Simulation summary

Lu2AlGaB8 [Amm2], (010) surface, 13.8 Å film by optB86b-vdW -> DOS within ~0.2 eV of E_F 0.270 states/eV per atom
Au2AgSn [P-6m2, #187] by rev-vdW-DF2 -> DOS within ~0.2 eV of E_F 0.502 states/eV per atom
Ta3WMo2(0 1 0) [Amm2, #38], 8.0-Å-thick slab by PBEsol -> DOS within ~0.2 eV of E_F 1.030 states/eV per atom
HfZrC2(1 1 0) [P4/mmm, #123], 6.9-Å-thick slab by LDA -> DOS within ~0.2 eV of E_F 0.205 states/eV per atom
beta-AgMgSb(1 0 0) [P4/nmm, #129], 8.9-Å-thick slab by PBE+D3 -> DOS within ~0.2 eV of E_F 0.172 states/eV per atom
TiB [Pnma], (001) surface, 9.1 Å film by revPBE -> DOS within ~0.2 eV of E_F 0.709 states/eV per atom
1T-chromium ditelluride, two-dimensional (2D) nanosheet, 2-layer by revPBE -> DOS within ~0.2 eV of E_F 0.576 states/eV per atom, spin polarization near E_F 47.95 %, highest spin magnetic moment among all atomic sites 2.718 Bohr magnetons
4H-copper(0001) [P63/mmc, #194], 14.5-Å-thick slab by PBEsol+D3(BJ) -> DOS within ~0.2 eV of E_F 0.323 states/eV per atom